Calculated properties

r2SCAN+rVV10 gives IrPdSb₆ (C2/m) a 5d-projected electron count per Ir site in the occupied bands of 8.1, a centre of gravity of the occupied Ir 5d states with respect to the Fermi energy of -3.66 eV, a 4d-projected electron count per Pd site in the occupied bands of 9.2, a centre of gravity of the occupied Pd 4d states with respect to the Fermi energy of -4.42 eV, a 5s-projected electron count per Sb site in the occupied bands of 1.7 and a centre of gravity of the occupied Sb 5s states with respect to the Fermi energy of -9.96 eV.
r2SCAN+U gives SrCeInCl6 (P-31c) a net spin moment of 0.11 μ_B/atom.
r2SCAN+rVV10 predicts that Ba6As2PTe (P21/c) has a magnetization of 0.027 T and a DOS spin polarization at E_F of 86 %.
r²SCAN predicts that CoMgZn₁₂ (C2/m) has an intraband plasma frequency of 5.52 eV, a Fermi-surface rms average of v_F of 8.30 ×10⁵ m/s, a bulk resistivity × electron mean free path of 14.2 ×10⁻¹⁶ Ω m², a minimum plasma frequency of 5.12 eV, an ω_p,max of 6.02 eV and a ρ × λ (best axis) of 12.3 ×10⁻¹⁶ Ω m².
r2SCAN+rVV10 predicts that Ba2Sr4Sb3O2 (I4/mmm) has an unscreened Drude plasma energy of 1.73 eV, a smallest principal value of unscreened ħω_p of 0.63 eV, a lowest-energy plasmon of 1.09 eV, a width of the transparent window on the high-energy side of the plasmon of 1.25 eV, a solar absorptance of an opaque sample of 75 % and a daylight transmission at 10 nm thickness of 82 %.
r2SCAN+rVV10 predicts that Br₅NaPbRb₂ (Cmc2₁) has a ΔE_hull of 28 meV/atom, an atomisation energy per atom of 3.10 eV per atom, a density of 4.29 g/cm³ and a ΔH_f (incl. SOC) of -1.592 eV per atom.
r²SCAN gives Ca₂N₄WZn (Pmn2₁) a cohesion energy calculated with SO coupling of 5.00 eV per atom.
r²SCAN gives recoil-free γ-ray resonance absorption by antimony-121 in K₃LuO₆Sb₂ (P3̄m1) an antimony isomer shift referenced to InSb of 0.65 mm/s, a quadrupole coupling eQV_zz at the Sb site of 13.88 mm/s, an antimony electric field gradient (V_zz) of -31.7 ×10²¹ V/m² and an electric field gradient asymmetry η at the antimony nucleus of 0.00.
r²SCAN predicts that Ba2AuScO4 (P4/mmm) has an electron effective mass in the ab plane of 0.75 m_e and an effective electron mass in the c direction of 6.2 m_e.
r²SCAN predicts that Ge₂NiRuY (I4̄m2) has a daylight transmission at 10 nm thickness of 37 %, a bandwidth of hyperbolic dispersion of 0.00 eV and a mean imaginary part of the interband dielectric function from 800 to 2500 nm of 29.
r2SCAN+rVV10 gives PaPo₃Rb₂ (C2/m) a nearest-neighbour bond length d(Pa–Po) of 3.20 Å and a nearest-neighbour bond length d(Rb–Po) of 3.54 Å.
r²SCAN gives ZrPd6Pt (P4/mmm) an enthalpy of formation of -0.46 eV per atom.
r²SCAN predicts that Na2Ba2UO2S4 (P-1) has an incompressibility of 43 GPa.
r2SCAN shifted to the HSE06 gap predicts that F₈HgNa₂Tl (P1̄) has a calculated blueshift of the absorption onset from the bandgap of 0.02 eV, a direct optical absorption onset E_onset at 10 μm⁻¹ of 2.28 eV, an α_direct at λ = 589 nm of 0.00 per μm and a limiting efficiency of a 0.5-micrometre-thick solar cell based on the direct absorption spectrum of 8.8 %.
r2SCAN+rVV10 predicts that ordered Hg₀.₂₅Cd₀.₇₅Se (Pmn2₁) has an average Bader volume of Hg of 27.1 Å3, an average Bader volume of Cd of 22.2 Å3 and an average Bader volume of Se of 33.7 Å3.
HSE06 gives C₁₂H₂₂CoN₄O₆ (P1̄) a calculated minimum direct energy gap of 4.74 eV.